DFT results

With r²SCAN+rVV10, we obtain for a neutral Ni-on-Ge antisite (site 1 of 5) in Ti5Pt4NiGe5 in Cm (45-atom cell, from the pure elements) a formation enthalpy of 3.5 eV. Calculations on As substituting for P in InB4N4P in R3m (14.3% As) with r²SCAN+SOC yield an electronic density of states near the Fermi level (within about 0.4 eV) of 0.125 states/eV per atom. Calculations on a neutral rhodium-on-phosphorus antisite defect in trigonal Rh9La3P2 in P-3m1, No. 164 (supercell size: 28 atoms, reference: pure elements) with HSE06 (remark: doubtful: it includes the strain energy of another functional's geometry) yield a formation enthalpy of 5.7 eV. With LDA, we obtain for an antimony-on-germanium substitution in hexagonal AlTi4GeC2 in P-6m2, No. 187 (1 of 4 replaced) (remark: doubtful: it includes the strain energy of another functional's geometry) a substitution energy of 0.5 eV. With HSE06+D3, we obtain for a sheet of Hf3TiSe8 in R-3m (1 layer) a valence band maximum below the vacuum level of 5.9 eV. With r²SCAN+SOC, we obtain for SrIrZnSn in R3m an electronic density of states near the Fermi level (within about 0.2 eV) of 0.303 states/eV per atom and a Fermi-surface average of vF of 5.775 10⁵ m/s. Calculations on the tetragonal Cu2PdSc2 (100) surface in P4/mbm, No. 127 (13.7 Å thick layer) with HSEsol yield a calculated bandgap of 0.0 eV. Calculations on the monoclinic Fe3Si4 (010) surface in C2/m, No. 12 (9.0 Å thick layer) with PBEsol (remark: doubtful) yield a surface energy of 2.2 J m⁻². Calculations on a neutral germanium vacancy (site 2 of 3) in hexagonal Fe6ZrGe6 in P6/mmm, No. 191 (calculated in a cell of 39 atoms) with PBEsol+DMFT (remark: not the ground state) yield a long-time d-shell moment in the paramagnet (maximum over sites) of 1.246 Bohr magnetons and a maximum instantaneous local moment of a d shell of 2.048 Bohr magnetons. Calculations on ScNi6Si6 in P6/mmm with PBEsol yield a second-order elastic constant C33 of 451.6 GPa, a second-order elastic constant C44 of 97.17 GPa and a ν (Hill average) of 0.284. With HSE06, we obtain for a neutral copper vacancy (4-fold site) in cubic BiCu7O12 in Im-3, No. 204 (supercell size: 40 atoms, reference: pure elements) (remark: doubtful: it includes the strain energy of another functional's geometry) a formation enthalpy of 5.5 eV. Calculations on hexagonal Al3MnY3SiGe in P-6, No. 174 with HSE06 yield a magnetic moment per atom of 0.3 μB/atom. With vdW-DF3-opt2, we obtain for monoclinic SnPb4STe4 in Cm, No. 8 a calculated bandgap of 0.4 eV. Calculations on a cadmium-on-antimony substitution in rhombohedral SnSbAs2 in R3m, No. 160 (1 of 7 replaced) with LDA (remark: doubtful: the average over energy may be far from the value at the Fermi level itself, and can even change the other way) yield an electronic density of states near the Fermi level (within about 0.4 eV) of 0.396 states/eV per atom. Calculations on the (010) surface of Ag2CdSiSSe3 in Cm (8.2 Å film) with HSE06 yield a valence band maximum below the vacuum level of 6.3 eV. Calculations on Mg4Cd6Se3STe6 in C2 with SevenNet-0 (machine-learned potential) yield a polycrystalline transverse sound velocity of 1.583 km s⁻¹ and a Debye temperature derived from elastic moduli of 166.4 K. With PBEsol, we obtain for rock salt cesium chloride an ε∞ (isotropic average) of 2.505, a direction-averaged n(0) of 1.583 and a ne − no of 0.000. Measurements on it find a refractive index of 1.534 (rock-salt, at 589 nm, high-temperature phase). Measurements on CsCl (Pm-3m) find an electronic permittivity of 2.6 (table mostly at 300 K). With r2SCAN, we obtain for Ta substituting for Zr in ZrIr2 in I41/amd (1 in 8) a unit-cell edge length a of 3.946 angstrom, a c-axis lattice parameter of 24.76 angstrom, a mean distance between the dopant and its 12 nearest neighbours of 2.839 angstrom and a volume change per atom of -0.787 %. With OFR2, we obtain for a neutral tungsten vacancy in rhombohedral WNb3 in R-3m, No. 166 (calculated in a cell of 32 atoms) an electronic density of states near the Fermi level (within about 0.4 eV) of 1.142 states/eV per atom. With HSE06, we obtain for trigonal Cs2SiH6 in P-3m1, No. 164 a calculated bandgap of 3.2 eV. With MGGAC, we obtain for monoclinic Au3Mg4Ge in C2/m, No. 12 an electronic density of states near the Fermi level (within about 0.4 eV) of 0.260 states/eV per atom. Calculations on the tetragonal SnPb4S5 (100) surface in I4/m, No. 87 (4.6 Å thick layer) with r2SCAN yield a surface energy of 0.4 J m⁻². Calculations on orthorhombic NiCo5Mn6 in Immm, No. 71 with r²SCAN+rVV10 yield a calculated bandgap of 0.0 eV. With PBEsol, we obtain for a fluorine-on-oxygen substitution in rhombohedral FeLa2LiO6 in R-3, No. 148 (1 of 24 replaced) (remark: not the ground state) a calculated largest energy gap near the Fermi level of 0.773 eV and a calculated energy separation between the highest filled and lowest empty states of 0.000 eV. With r2SCAN, we obtain for a neutral lithium-on-tin antisite defect in tetragonal Li2SnF6 (lithium hexafluorostannate) in P4_2/mnm, No. 136 (calculated in a cell of 36 atoms) a net μ_spin per cell of 2.999 Bohr magnetons and a maximum local spin moment of 0.495 Bohr magnetons. With r²SCAN+SOC, we obtain for the rhombohedral W3Nb4 (0001) surface in R-3m, No. 166 (6.5 Å thick layer) a vacuum work function of 4.1 eV. Calculations on Na4Lu4SeS7 in R3m with r2SCAN yield a cell volume per atom of 22 Å³/atom. Calculations on orthorhombic VAl2O5 in Cmcm, No. 63 with r2SCAN yield a magnetic moment per atom of 0.1 μB/atom. Calculations on neutral interstitial hydrogen in rhombohedral CuSr2Si in R3m, No. 160 (supercell size: 28 atoms, reference: pure elements) with OFR2 (remark: doubtful: it includes the strain energy of another functional's geometry) yield a formation enthalpy of -0.4 eV. With SevenNet-0 (machine-learned potential), we obtain for a phosphorus-on-nitrogen substitution (site 2 of 2) in trigonal Ti3Hf2N4 in P-3m1, No. 164 (1 of 16 replaced) a substitution energy of 2.6 eV. Calculations on hexagonal Al6Cu2Co2RhPdHf6 in P-6, No. 174 with MACE-MPA-0 (machine-learned potential) yield a second-order elastic constant C44 of 93.17 GPa, a highest phonon frequency at q = 0 for the cell used in the calculation of 321.4 cm-1, an excess enthalpy over a mechanical mixture of P-6 Hf3RhCoCuAl3 and P-6 Hf3PdCoCuAl3 of -0.720 meV/atom, a ν (Hill average) of 0.330, a polycrystalline longitudinal sound velocity of 4.803 km s⁻¹ and a polycrystalline transverse sound velocity of 2.417 km s⁻¹. With r²SCAN+SOC, we obtain for monoclinic Nb3Ti2N5 in C2/m, No. 12 (remark: doubtful: it includes the strain energy of another functional's geometry) a formation energy from the elements of -1.5 eV/atom.